DFT results

Si3Tc4V (space group I4/mcm, tetragonal), (211) surface plane by DFT-r2SCAN -> work function Φ 4.67 eV